tetragonal MoSn5(1 0 0) surface (No. 140), 3.6 Å thick film by HSEsol (remark: doubtful: it includes the strain energy of another functional's geometry) => surface energy 1.0 J/m^2
Sr3CaAl4O10 (P1) by DFT (r2SCAN) => average electron effective mass 0.45 m0
monoclinic Li4BaSrO4 (No. 12) by rigid-ion Morse (force field) => Debye temperature (elastic) 409.6 K
tetragonal Hf2NbC3(0 0 1) surface (No. 139), 20.4 Å thick film by LDA (VWN) => calculated E_gap 0.0 eV
monoclinic thallium(I) hexafluoroantimonate (No. 12) by HSE12s => calculated direct band gap 5.650 eV
CuCd2GaTe4 (I-42m), Zn substituting for Cd, 1 in 8 by DFT (PBEsol) => substitution energy -0.1 eV
InGa7Te3Se5 (P3m1) by DD-RSH-CAM => calculated maximum bandgap in the neighbourhood of the Fermi energy 1.330 eV, calculated highest occupied to lowest unoccupied eigenvalue gap 1.330 eV
Hf2PtAu, (001) film, around 13 Å in thickness, indices relative to the ordered structure's axes, outermost Hf exchanged for Ti by hybrid DFT (HSE06) => average DOS within approximately ±0.2 eV of the Fermi level 0.461 states/eV per atom, spin polarization near the Fermi level -0.34 %, maximum site-projected spin moment 1.007 μB
trigonal Hf5ZrC3N3 (No. 156), substitutional Ti impurity at the Hf site (site 3 of 5), 1/15 substitution by DFT (PBEsol) => average DOS within approximately ±0.4 eV of the Fermi level 0.226 states/eV per atom
cubic TaNbMoRh (No. 216), substitutional Ag impurity at the Rh site, 1/8 substitution by HSE12s => average DOS within approximately ±0.4 eV of the Fermi level 0.665 states/eV per atom
monoclinic Co5NiAgCu (No. 3), neutral Ni monovacancy, relative to the pure elements, supercell of 32 atoms by r2SCAN+rVV10 (remark: doubtful: it includes the strain energy of another functional's geometry) => formation energy 1.3 eV
orthorhombic RuRhPtAl3 (No. 38) by DFT (r2SCAN) => average DOS within approximately ±0.2 eV of the Fermi level 0.206 states/eV per atom
monoclinic HfNbV2O8 (No. 8) by DFT (PBEsol) => average DOS within approximately ±0.4 eV of the Fermi level 0.300 states/eV per atom, spin polarization near the Fermi level 97.63 %, maximum site-projected spin moment 1.153 μB
Ca2AlSi, (010) film, approximately 11 Å thick, indexed in the unit cell of the ordered structure by DFT (PBEsol) => electron work function 3.3 eV
SnGeSi2O8 (P-4) by DFT (LDA) => calculated maximum bandgap in the neighbourhood of the Fermi energy 3.766 eV, calculated highest occupied to lowest unoccupied eigenvalue gap 3.766 eV
Au14AgAl (P4/mmm), neutral Ag-on-Au antisite (site 4 of 5), 32-atom cell, from the pure elements by DFT (PBEsol) => formation energy 0.0 eV
cubic Pt3In8Ga (No. 221) by DFT (r2SCAN) => a-axis lattice constant 6.444 Å
ferrous fluoride, (001) film, t ≈ 10 Å, outermost F atoms replaced with Cl by HSE12s (remark: doubtful: the result may owe much to the strain of another method's geometry) => ionization energy 7.4 eV
tetragonal PdNi2Zn3(1 1 0) surface (No. 123), 5.9 Å thick film by SevenNet-l3i5 (machine-learned potential) => surface energy 1.3 J/m^2
tetragonal AgCu7 (No. 123) by PET-OMat-S (machine-learned potential) (remark: without LO-TO splitting) => highest optical phonon frequency at Γ 241 1/cm
tetragonal Rh2PtIn (No. 139) by MS-B86bl => average DOS within approximately ±0.2 eV of the Fermi level 1.268 states/eV per atom, mean Fermi speed 2.204 10⁵ m/s
tetragonal Cs3CdBr5 (No. 140), substitutional Al impurity at the Cd site, 1/4 substitution by WC => substitution energy 1.0 eV
hexagonal BaAg2Al(10-10) surface (No. 194), 4.0 Å thick film by hybrid DFT (HSE06) => calculated E_gap 0.0 eV
orthorhombic Ca2SnS4 (No. 55), neutral S-on-Sn antisite, 28-atom supercell by TM => calculated maximum bandgap in the neighbourhood of the Fermi energy 1.166 eV, calculated highest occupied to lowest unoccupied eigenvalue gap 1.166 eV [measured: undoped Ca2SnS4 (orthorhombic): band gap = 2.32 eV]
tetragonal Pd4Te (No. 114) by MACE-MPA-0 (machine-learned potential) => frequency of the lowest Γ-point optical mode (negative values denote imaginary frequencies) 32.83 1/cm
rhombohedral BaSrBiAt(11-20) surface (No. 160), 7.5 Å thick film by sX-LDA (remark: doubtful: it includes the strain energy of another functional's geometry) => surface energy 0.6 J/m^2
orthorhombic barium titanium oxide (No. 38), substitutional Se impurity at the Ti site, 1/6 substitution by MS1 (remark: doubtful: it includes the strain energy of another functional's geometry) => substitution energy 7.9 eV
monoclinic IrRh2Co4 (No. 12), substitutional Ag impurity at the Rh site, 1/10 substitution by HSE12s => average DOS within approximately ±0.4 eV of the Fermi level 0.325 states/eV per atom, spin polarization near the Fermi level -22.93 %, M_tot per cell 53.96 μB, maximum site-projected spin moment 2.513 μB
trigonal Pt5SSe9 (No. 156), neutral native Se interstitial, 45-atom supercell by r2SCAN+D3(BJ) (remark: doubtful) => average DOS within approximately ±0.4 eV of the Fermi level 0.204 states/eV per atom
tetragonal Hf5Ru4Co(1 1 0) surface (No. 123), 4.5 Å thick film by hybrid DFT (HSE06) => calculated E_gap 0.0 eV
cubic RuCuAl2(1 1 0) surface (No. 225), 6.3 Å thick film by rev-vdW-DF2 => average DOS within approximately ±0.2 eV of the Fermi level 0.446 states/eV per atom
rhombohedral Co2PdNiTe6 (No. 146), neutral Pd-on-Co antisite (next to 1 Pd and 6 Te), 30-atom supercell by DFT (r2SCAN) (remark: doubtful: it relaxed to a cell whose proportions differ from the given one's by over 8%) => average DOS within approximately ±0.4 eV of the Fermi level 0.589 states/eV per atom